First-principles data

Al4Ca [No. 139], Va_Al, site of multiplicity 4 and symmetry 4mm by RPBE + dilute-defect thermodynamics with r2SCAN vibrations (remark: the same calculation in r2SCAN missed its lab check on diffusion in compounds) -> base-10 logarithm of the equilibrium number of defects per lattice site at 400 °C in the stoichiometric compound -5.1, log10 of the equilibrium defect site fraction (per lattice site) at 400 °C, 0.2 at.% Al excess -5.7, log10 of the equilibrium defect site fraction (per lattice site) at 400 °C, 0.2 at.% Ca excess -2.5
ScAl [Pm-3m], interstitial Sc, Sc-Sc dumbbell on Sc's site, oriented about ⟨101⟩ by PBEsol + dilute-defect thermodynamics with r2SCAN vibrations (remark: not checked against measurements) -> base-10 logarithm of the equilibrium number of defects per lattice site at 400 °C in the stoichiometric compound -26.9, log10 of the equilibrium defect site fraction (per lattice site) at 400 °C, 0.2 at.% Al excess -28.7, log10 of the equilibrium defect site fraction (per lattice site) at 400 °C, 0.2 at.% Sc excess -25.2
LaSi2 [I41/amd], interstitial Si, in an open site, not as a dumbbell, lowest such form found by PBEsol + dilute-defect thermodynamics with r2SCAN vibrations (remark: not checked against measurements) -> base-10 logarithm of the equilibrium number of defects per lattice site at 400 °C in the stoichiometric compound -15.3, log10 of the equilibrium defect site fraction (per lattice site) at 400 °C, 0.2 at.% La excess -20.5, log10 of the equilibrium defect site fraction (per lattice site) at 400 °C, 0.2 at.% Si excess -13.5
zirconium trialuminide [No. 139], Va_Al, site of multiplicity 4 and symmetry -4m2, D023 structure by PBEsol + dilute-defect thermodynamics with r2SCAN vibrations (remark: the same calculation in r2SCAN missed its lab check on diffusion in compounds) -> base-10 logarithm of the equilibrium number of defects per lattice site at 400 °C in the stoichiometric compound -15.9, log10 of the equilibrium defect site fraction (per lattice site) at 400 °C, 0.2 at.% Al excess -18.5, log10 of the equilibrium defect site fraction (per lattice site) at 400 °C, 0.2 at.% Zr excess -13.7
Al3Cu2 [No. 164], Cu_i, in an open site, not as a dumbbell, lowest such form found by PBEsol + dilute-defect thermodynamics with r2SCAN vibrations (remark: not checked against measurements) -> base-10 logarithm of the equilibrium number of defects per lattice site at 400 °C in the stoichiometric compound -2.4, log10 of the equilibrium defect site fraction (per lattice site) at 400 °C, 0.2 at.% Al excess -2.5, log10 of the equilibrium defect site fraction (per lattice site) at 400 °C, 0.2 at.% Cu excess -2.4
CoSi2 [Fm-3m], Co on Si's site by PBEsol + dilute-defect thermodynamics with r2SCAN vibrations (remark: not checked against measurements; the vibrations may not be converged with the k-points) -> base-10 logarithm of the equilibrium number of defects per lattice site at 400 °C in the stoichiometric compound -20.2, log10 of the equilibrium defect site fraction (per lattice site) at 400 °C, 0.2 at.% Co excess -14.9, log10 of the equilibrium defect site fraction (per lattice site) at 400 °C, 0.2 at.% Si excess -24.0
dinickel silicide [No. 62], Si_i, Si-Si dumbbell on Si's site, oriented about ⟨201⟩ by r2SCAN + dilute-defect thermodynamics with r2SCAN vibrations (remark: not checked against measurements) -> base-10 logarithm of the equilibrium number of defects per lattice site at 400 °C in the stoichiometric compound -32.9, log10 of the equilibrium defect site fraction (per lattice site) at 400 °C, 0.2 at.% Ni excess -35.9, log10 of the equilibrium defect site fraction (per lattice site) at 400 °C, 0.2 at.% Si excess -24.3
Al8Mo3 [C2/m], Mo on Al's site, site of multiplicity 4 and symmetry m, lowest such form found, cell with β = 101° by r2SCAN + dilute-defect thermodynamics with r2SCAN vibrations (remark: not checked against measurements; uses lower magnetic states in which it wasn't relaxed) -> base-10 logarithm of the equilibrium number of defects per lattice site at 400 °C in the stoichiometric compound -13.6, log10 of the equilibrium defect site fraction (per lattice site) at 400 °C, 0.2 at.% Al excess -25.4, log10 of the equilibrium defect site fraction (per lattice site) at 400 °C, 0.2 at.% Mo excess -2.7
wolfram [No. 229], Va_W by r2SCAN + dilute-defect thermodynamics with r2SCAN vibrations (remark: this method missed its lab check on diffusion in compounds, but not in pure metals) -> log10 ceq (per lattice site) at 400 °C -26.8
RhSi [Pnma], Rh vacancy by PBEsol + dilute-defect thermodynamics with r2SCAN vibrations (remark: the same calculation in r2SCAN missed its lab check on diffusion in compounds) -> base-10 logarithm of the equilibrium number of defects per lattice site at 400 °C in the stoichiometric compound -16.0, log10 of the equilibrium defect site fraction (per lattice site) at 400 °C, 0.2 at.% Rh excess -25.1, log10 of the equilibrium defect site fraction (per lattice site) at 400 °C, 0.2 at.% Si excess -7.1
trimolybdenum silicide [No. 223], Mo_Si by RPBE + dilute-defect thermodynamics with r2SCAN vibrations (remark: not checked against measurements) -> base-10 logarithm of the equilibrium number of defects per lattice site at 400 °C in the stoichiometric compound -11.0, log10 of the equilibrium defect site fraction (per lattice site) at 400 °C, 0.2 at.% Mo excess -2.7, log10 of the equilibrium defect site fraction (per lattice site) at 400 °C, 0.2 at.% Si excess -19.4
ruthenium monosilicide [No. 221], Va_Ru by PBEsol + dilute-defect thermodynamics with r2SCAN vibrations (remark: the same calculation in r2SCAN missed its lab check on diffusion in compounds) -> base-10 logarithm of the equilibrium number of defects per lattice site at 400 °C in the stoichiometric compound -5.7, log10 of the equilibrium defect site fraction (per lattice site) at 400 °C, 0.2 at.% Ru excess -8.9, log10 of the equilibrium defect site fraction (per lattice site) at 400 °C, 0.2 at.% Si excess -2.4
zirconium disilicide [No. 63], Si_Zr by RPBE + dilute-defect thermodynamics with r2SCAN vibrations (remark: not checked against measurements) -> base-10 logarithm of the equilibrium number of defects per lattice site at 400 °C in the stoichiometric compound -11.1, log10 of the equilibrium defect site fraction (per lattice site) at 400 °C, 0.2 at.% Si excess -3.5, log10 of the equilibrium defect site fraction (per lattice site) at 400 °C, 0.2 at.% Zr excess -26.5
Al3Ni2 [No. 164], Ni_Al, site of multiplicity 1 and symmetry -3m. by RPBE + dilute-defect thermodynamics with r2SCAN vibrations (remark: not checked against measurements) -> base-10 logarithm of the equilibrium number of defects per lattice site at 400 °C in the stoichiometric compound -18.4, log10 of the equilibrium defect site fraction (per lattice site) at 400 °C, 0.2 at.% Al excess -19.9, log10 of the equilibrium defect site fraction (per lattice site) at 400 °C, 0.2 at.% Ni excess -16.1
nickel monosilicide [No. 62], Si_Ni by RPBE + dilute-defect thermodynamics with r2SCAN vibrations (remark: not checked against measurements) -> base-10 logarithm of the equilibrium number of defects per lattice site at 400 °C in the stoichiometric compound -13.4, log10 of the equilibrium defect site fraction (per lattice site) at 400 °C, 0.2 at.% Ni excess -22.7, log10 of the equilibrium defect site fraction (per lattice site) at 400 °C, 0.2 at.% Si excess -2.8
tantalum trialuminide [No. 139], Ta_Al–Al_i complex, lowest such form found, D022 structure by RPBE + dilute-defect thermodynamics with r2SCAN vibrations (remark: not checked against measurements) -> base-10 logarithm of the equilibrium number of defects per lattice site at 400 °C in the stoichiometric compound -36.7, log10 of the equilibrium defect site fraction (per lattice site) at 400 °C, 0.2 at.% Al excess -42.2, log10 of the equilibrium defect site fraction (per lattice site) at 400 °C, 0.2 at.% Ta excess -32.5